| compound | system | functional | remark | result |
|---|---|---|---|---|
| substitutional F on the O site in amorphous In-Zn-O (In:Zn = 1:3) | for the +1 charge state, with F as a fluoride anion, coordinated to Zn at 2.09 Å, Zn at 2.11 Å, In at 2.16 Å | r2SCAN | a learned potential made the glass | wavenumber of the highest harmonic normal mode of the defect in a frozen host 402 cm^-1; QTAIM charge of that F atom -0.80 e |
| interstitial O in amorphous In-Ga-Zn oxide (In:Ga:Zn = 4:1:1) | charge -2, as an oxide ion, with O bonded to In at 2.02 Å, In at 2.06 Å, In at 2.24 Å | r2SCAN | a learned potential made the glass; a lower form exists | wavenumber of the highest harmonic normal mode of the defect in a frozen host 664 cm^-1; QTAIM charge of that O atom -1.25 e |
| substitutional Cl at the O site in a-InGaZnO with In:Ga:Zn = 3:2:1 | charge +1, as a chloride ion, with Cl bonded to Zn at 2.26 Å, Ga at 2.55 Å, In at 2.63 Å | r2SCAN | a learned potential made the glass; a lower form exists; it settled at another place or with other bonds | wavenumber of the highest harmonic normal mode of the defect in a frozen host 293 cm^-1; QTAIM charge of that Cl atom -0.66 e |